| formula | system | theory | remark | result |
|---|---|---|---|---|
| isolated slab with 8 metal-atom layers built from bulk P21/c ZrO2 in the (-101) orientation | O → 2 F substitution, 3 per 35 Å² on each side | one-shot HSE06 on r2SCAN+rVV10 orbitals and geometries | not checked against measurements; the k-mesh can miss a band edge | ionisation energy (mean of both faces) 9.18 eV; electron affinity (mean of both faces) 3.69 eV; computed band gap (counting any surface states) 5.5 eV |
| isolated slab with 2 metal-atom layers built from bulk P21/c Hf0.5Zr0.5O2 in the (-111) orientation | alternate-plane Hf/Zr ordering, with in-plane lattice relaxation, areas of the bulk-truncated slab, bare surfaces | one-shot HSE06 on r2SCAN+rVV10 orbitals and geometries | not checked against measurements; the k-mesh can miss a band edge | ionisation energy (face with the higher vacuum level) 8.03 eV; ionisation energy (face with the lower vacuum level) 7.91 eV; electron affinity (face with the higher vacuum level) 2.20 eV; electron affinity (face with the lower vacuum level) 2.07 eV; computed band gap (counting any surface states) 5.8 eV |
| substrate-free HfO2 film 5 cation layers thick, cut parallel to the (111) plane of the cubic Fm-3m crystal | in-plane lattice relaxed, with areas as cut, bare, held to its symmetry | r2SCAN+rVV10 | the same calculation in HSE06 missed its lab check; keeps its phase only while its symmetry is held; the k-mesh can miss a band edge | ionisation energy (from the bulk band edge, mean of both faces) 7.27 eV |